DFT results

Formula, Symmetry, Case, Method, Remark, Result
amorphous MgAl2O4, -, "one He atom, at one cell's lowest site, centred 2.67 Å from the nearest atom of the undisturbed glass, closest contact He to O 2.69 Å", rev-vdW-DF2 on r2SCAN+rVV10 geometries, not checked against measurements; a learned potential made the glass, "binding energy of the dissolved species in the host (free gas as zero, negative if bound) 0.06 eV"
Sn diffusion along the Σ3 (111)[1-10] symmetric tilt grain boundary in bcc Mo, -, -, DFT-PBEsol, the same calculation in r2SCAN missed its lab check, "activation enthalpy of diffusion in the [1-10] direction, including any defect formation enthalpy 1.85 eV; activation enthalpy of diffusion in the [11-2] direction, including any defect formation enthalpy 1.85 eV; activation energy in the easiest direction minus the bulk value -2.14 eV; minimum Q_gb plus segregation energy, relative to lattice diffusion -3.12 eV"
one CO molecule on free-standing monolayer 1H-MoS2 with a vacancy of one Mo and all its six S neighbours, -, -, RPBE-D3(0) on r2SCAN+rVV10 geometries, "r2SCAN+rVV10 missed its lab check on the few such cases measured; the empty opening is metastable; one such state, which may not be the lowest", energy of the chemisorbed state relative to the free gas molecule -2.23 eV
gallium(III) nitride (GaN), -, "Sc_Ga-V_Ga associate, lowest-energy structure taken separately for each charge", DFT-r2SCAN, not checked against measurements, "minimum principal component of the elastic dipole tensor, charge state -1, Fermi level at the valence band maximum (positive for expansion) 5.9 eV; median eigenvalue of P_ij for q = -1 and E_F = E_v (positive = lattice expansion) 9.7 eV; highest principal component of the elastic dipole tensor, P_max (charge state -1, Fermi level at the valence band maximum, positive for expansion of the host) 11.2 eV"
amorphous InZnO_x (In/Zn = 1/3), -, "O atom (bonded to 1 In and 3 Zn at 1.90 to 2.44 Å), non-defective cell, melt-quench realization 7", LAK on r2SCAN geometries, such values missed their lab check; a learned potential made the glass, C_Q (e²qQ/h) of ¹⁷O 3.00 MHz
wurtzite ZnO:Sn with 2.08% cation-site substitution and 2.08% of cation sites vacant for charge compensation, -, "stress-free, one Zn46SnO48 SQS, most favourable unconstrained ferroelectric reversal path identified in a cell of 48 f.u.", r2SCAN+rVV10, not checked against measurements, ferroelectric switching barrier 55.4 meV per formula unit
Fe2 cluster adsorbed on clean GaAs(110), -, "lowest-lying isomer found, unreacted with the support", r2SCAN+rVV10, this method missed its lab check; an atom lies within the surface; rests on an intact structure that is metastable against reacting with the surface; the flat form isn't level, per-atom dissociation energy of the supported cluster into isolated adatoms 0.20 eV; energy required to detach a single atom from the cluster onto the bare surface as an isolated adatom 0.40 eV; E_form per atom (vs. bulk metal) 1.89 eV; energy released per atom on forming the adsorbed cluster from free gas-phase atoms (positive if exothermic) 3.00 eV
"aqueous acidic Si–N hydrolysis in a silicon nitride cluster model (ring SiF2NH(SiH2NH), site SiF2-NH, acid H3O⁺)", -, "with 3 extra water molecules treated explicitly, 1 mol L⁻¹ etchant, direct pathway involving no adduct", ωB97M-V/C-PCM//B3LYP-D4, "this method missed its lab check; rough, as its top isn't a saddle; ωB97M-V's Si-N barriers are far below those from measured etch rates", "overall free-energy barrier ΔG‡ (25 °C, largest climb from the reactants or any earlier minimum) 39.9 kJ mol⁻¹; per-bond log10 TST rate (rate in s⁻¹) for 1 M etchant at T = 25 °C 5.8"
α-cristobalite SiO2(101) at a hydroxyl coverage of 4.9 nm⁻² (one OH per silanol Si), -, "reaction O-Sn(iPr)(NMe2)2* + H2O → O-Sn(iPr)(NMe2)(OH)* + HNMe2 (co-reactant's ligand exchange; following O-H* + Sn(iPr)(NMe2)3 → O-Sn(iPr)(NMe2)2* + HNMe2; the grafted Sn is bonded to one O of the surface), simulation cell of area 1.63 nm²", r2SCAN+rVV10, charges from the smooth valence density, AIM charge of the reacting Sn atom in the transition structure 2.01 e; AIM charge of the reacting N atom in the transition structure -1.24 e
monoclinic zirconium oxide, P2_1/c, "Ta_Zr-Y_Zr associate, charge state -1, total spin 1/2, approximate point group C1", DD-PBE0 on HSE06 geometries, -, combined contribution of all oxygen atoms to the net spin magnetisation 0.25 electrons; combined contribution of all tantalum atoms to the net spin magnetisation 0.63 electrons; combined contribution of all yttrium atoms to the net spin magnetisation 0.00 electrons; combined contribution of all zirconium atoms to the net spin magnetisation 0.12 electrons
SiH2 adsorbed on Ni-terminated δ-Ni2Si(100) (axes b < a < c) precovered with 2.9 PF3 per nm², -, A = 1.05 nm², rev-vdW-DF2, "this method missed its lab check on clean surfaces; the layer rearranges into a higher form than its reference, and a lower one may exist", formation energy relative to SiH4(g) and H2(g) -1.03 eV; change in adsorption energy relative to the clean surface (positive = weaker binding) 0.20 eV
4H-silicon carbide, -, "defect pair of vanadium incorporated on the Si sublattice and interstitial H, 4H polytype, charge +2, on the Si site with 4 C at 1.88 to 1.89 Å, atom: Si with 4 C at 1.84 to 1.97 Å and 1 V at 2.52 Å, 2.5 Å from the defect", r2SCAN ΔSCF, such values missed their lab check; the frozen core may make Si's shifts 10 to 20% too large, "Si 2p XPS chemical shift vs. the equivalent site in the defect-free crystal 1.14 eV; Si 2p XPS chemical shift vs. the mean of all silicon sites in the defect-free crystal 1.15 eV; initial-state component of the silicon 2p XPS chemical shift, referenced to the same crystallographic site in the defect-free host 1.20 eV; core-hole screening component of the silicon 2p XPS chemical shift vs. the same crystallographic site in the defect-free crystal -0.06 eV"
hydrogen at a Σ13 (510)[001] symmetrical tilt grain boundary in body-centered cubic tungsten, -, "interstitial occupancy, solute areal density of 3.91×10¹⁴ cm⁻²", DFT-r2SCAN, -, d_min(H-W) 1.94 Å; Bader charge on the hydrogen solute -0.46 e; normal expansion relative to the clean grain boundary 0.05 Å
substitutional W_Ti at the coincidence-site interface of C54-structure TiSi2(001) with 3C-SiC(111) terminated by Si, -, "area per solute 0.59 nm², commensurate at 3:7 surface cells, twist angle of 10.7°, in-plane strains of 1.6% and 1% in SiC, lattice axes labelled a < b < c", RPBE, "not checked against measurements; an idealized interface, with no sites tried inside the SiC", energy change on moving the solute from a substitutional site in bulk TiSi2 to the most stable segregation site 0.01 eV
elementary step SiHCl3* → SiHCl2* + Cl* on TaSi2(10-12) (Si termination) with CH3 pre-adsorbed at 7.9 per nm², -, A = 1.53 nm², rev-vdW-DF2, "not checked against measurements; the surface itself rearranges; the layer rearranges into a higher form than its reference, and a lower one may exist; an adsorbed state may be short-lived; the layer has a lower arrangement that the search missed", ΔE_rxn (species adsorbed separately) -0.32 eV
SrF2, Fm-3m, fluorite-type structure, DFT-r2SCAN, -, Sr Bader charge in its SrF_8 coordination unit 1.72 e; net Bader charge of F on the site with 4 Sr and 6 F nearest neighbors -0.86 e
bixbyite indium sesquioxide, Ia-3, "C_O-Ga_In associate, charge +2, C1 symmetry, local vibrational mode: the 2nd highest of 3 found about its light atoms", DFT-r2SCAN, -, fraction of the mode's kinetic energy localized on the defect's C atom 0.60; kinetic energy distribution (KED) fraction for the more strongly contributing of 2 O atoms located 1.27 Å from the defect C 0.20; mode kinetic energy fraction on O at 1.27 Å from the defect C atom (lower value of 2 such neighbors) 0.19; angle of the mode eigenvector to a ⟨100⟩ axis at the defect's carbon atom 8 °
AlCl2F* dissociation to AlClF* + Cl* on the (110) face of Al-terminated D0₂₃ (ZrAl3-type) ZrAl3, -, -, RPBE//rev-vdW-DF2, this method puts whole depositions too far uphill, ΔE_rxn (species adsorbed separately) -0.02 eV
Ni2ZnGe, Fm-3m, -, RPBE + Boltzmann transport, the same calculation in r2SCAN missed its lab check, ρ_ph(295 K) 31.2 μΩ·cm; ρ_ph(373 K) 39.4 μΩ·cm
α-aluminium oxide, -, "Ca_Al-Ge_Al associate, charge +2, spin 1, about C1 symmetry, nucleus: Al with 6 O at 1.80 to 2.15 Å, 5.86 Å from the atom with the most spin", DFT-HSE06, the isotropic part lacks core polarization, ²⁷Al isotropic hyperfine coupling constant -12.3 MHz; b(²⁷Al) = (A_∥ − A_iso)/2 0.28 MHz
gas-phase reaction Rh(Me-amd)3 + NH3 → Rh(NH2)(Me-amd)2 + HMe-amd, -, "Me-amd: N,N'-dimethylacetamidinato", transition-state theory on r2SCAN-D4//PBE0-D3(BJ), not checked against measurements; the saddle lies below the separated products; the reactants first form a complex; the barrier from the reactants' complex may be much higher, log10 of the pseudo-first-order rate constant in s⁻¹ at 100 Pa of co-reactant and 300 °C -1.2; log10 of the pseudo-first-order rate constant in s⁻¹ at 100 Pa of co-reactant and 400 °C 0.4
bare (001)-oriented monoclinic WO3 surface, -, "ordered monolayer of the phosphonic acid C11H26NO3P (R-PO(OH)2 → RPO3H* + H*, R = 11-aminoundecyl, H* on a surface anion)", r2SCAN+rVV10 on rev-vdW-DF2 geometries, "this kind of calculation missed its lab check; at one density or more, protons moved, so the layer isn't quite the equation's product", coverage Γ with the lowest energy per adsorbed molecule (1.84 or 3.69) 3.69 molecules/nm²
interfacial Sn at coincident Cu(001)/TiN(001), -, "area per solute 0.83 nm², supercell with 13:9 surface cells, rotation angle 33.7°, in-plane strains in TiN of 1.5% and 1.5%", RPBE, "the same calculation in r2SCAN missed its lab check; an idealized interface, with no sites tried inside the TiN", "free-surface minus interface segregation energy per solute atom (Rice-Wang, negative = embrittling), with the solute on the Cu fracture surface -0.56 eV"
substitutional boron on an nickel site in a-Ni50Ta50, -, average over sites, DFT-r2SCAN, this method missed its lab check; a learned potential made the glass; only 2 sites gave a value; sites were chosen for an easy hop of the host's atom, vacancy-hop activation energy relative to Ni self-diffusion (migration barrier difference minus binding energy) -0.54 eV
a shorted capacitor of polar (Pca21) HfO2 (001) between W(110) electrodes, -, "8 cation planes thick, bcc W strained to fit the film, abrupt single-domain model, polarization counted from cubic fluorite, with 1 O removed for each outermost cation at its top interface, polarized toward the top interface", r2SCAN+rVV10, not checked against measurements, out-of-plane electric field in the film (negative when opposite to the polarization) -5.4 MV/cm
"bare diamond(001) surface, 2×1 reconstructed", -, "neutral Sn atom on C's site, surface supercell of 1.01 nm²", rev-vdW-DF2//r2SCAN+rVV10, r2SCAN+rVV10 missed its lab check; includes a rearrangement of the surface; its electronic state is in doubt, "ΔE_seg (L9 → L3, trough site between dimer rows), <0 favourable -4.23 eV; E_seg(9→3), site below a dimer row, negative = favourable -2.90 eV; ΔE_seg (L9 → L4, trough site between dimer rows), <0 favourable -3.05 eV; E_seg, 9th → 4th layer, under a dimer row (negative if favorable) 2.16 eV; E_seg, 9th → 6th layer (negative if favorable) -0.19 eV"
antiferrodistortive strontium titanium oxide, -, "Au_Ti, charge +1, atom: Au with 6 O at 1.98 Å, part of the defect", PBEsol ΔSCF on r2SCAN geometries, "such values missed their lab check, which had only other elements; the frozen core may make Au's shifts too large", Au 4f core-level binding energy shift relative to substitutional Au on the Ti site in charge state -3 3.95 eV
stack of two identically oriented WSi2N4 monolayers in the AbBcBbA BcCaCcB arrangement, -, "ε_xx = ε_yy = +2%, atomic planes listed from the bottom, A/B/C for anions and a/b/c for cations", rev-vdW-DF2 with spin-orbit coupling, not checked against measurements, average electrostatic potential at the top-layer atoms relative to the bottom-layer atoms 171.4 mV
orthorhombic zirconium disilicide (ZrSi2), Cmcm, "V_Si–F complex, most stable Si vacancy site, F with 2 Zr and 3 Si neighbors", RPBE on rescaled r2SCAN geometries, not checked against measurements, "E_b of interstitial F to the vacancy (no ZPE, E_b > 0 for attraction) 1.95 eV; trapping energy of interstitial fluorine at the vacancy (positive if trapping is favourable, including r2SCAN zero-point energy) 1.97 eV"
monoclinic hafnium dioxide, -, "Cd_Hf, charge -1, spin 1/2, about C1 symmetry, nucleus: O with 3 Hf at 2.13 to 2.20 Å and 1 Cd at 2.35 Å, 2.67 Å from the atom with the most spin", r2SCAN on HSE06 geometries, this charge is never the stable one; in a test radical the isotropic part was over 25% off the all-electron value, ¹⁷O isotropic hyperfine coupling constant -5.05 MHz; ¹⁷O anisotropic HFCC A_aniso (A∥ = A_iso + 2A_aniso) -5.87 MHz
interstitially incorporated O2 molecule in amorphous indium-gallium oxide (In:Ga molar ratio of 1:5), -, "adjacent to a void, where the charge 0 state is a triplet O2 molecule with no metal bound to either O", DD-PBE0, "a learned potential made the glass; not checked against measurements, and a related check on crystals missed; one site in one model", charge-state transition level (0/2-) under the CBM 1.41 eV; charge-state transition level (0/-) under the CBM 1.69 eV; charge-state transition level (-/2-) under the CBM 1.13 eV
defect complex V_O + 2 H near the heterointerface of an amorphous HfO2 film on amorphous InGa3Zn2O8, -, "z = 0.7 Å into amorphous InGa3Zn2O8, with z = 0 at interface 1", DFT-r2SCAN, one site in one model; a nearby site is lower; a lower state of another sort isn't counted; a lower structure may be missing; the passivant doesn't stay bonded at the defect; not checked against measurements, energy released on binding 2 free H atoms at constant charge +2 5.43 eV